Simulation summary

Formula & Case & Method & Remark & Areal density of Sc(film)–Ti(electrode) contacts [per nm²] & Shortest contact distance between film Sc and electrode Ti atoms [Å] & Average Sc(film)–Ti(electrode) contact distance [Å] & Areal density of Al(film)–Ti(electrode) contacts [per nm²] & Shortest contact distance between film Al and electrode Ti atoms [Å] & Average Al(film)–Ti(electrode) contact distance [Å] \\
\hline
TiN/Al$_{0.67}$Sc$_{0.33}$N/TiN stack in short circuit ((0001)-oriented wurtzite film, Ti-terminated (111) electrodes) & 8 cation planes thick, ordered alloy with zigzag chains of the rarer cation, rock-salt TiN strained to fit the film, single domain, with In in place of all the outermost cations at its top interface, polarized away from the top interface, at the interface that the polarization points toward & r2SCAN+rVV10 & not checked against measurements; the electrode is strained by up to 5.6%; an interface reacted & 25.3 & 2.79 & 3.68 & 21.7 & 2.98 & 3.00 \\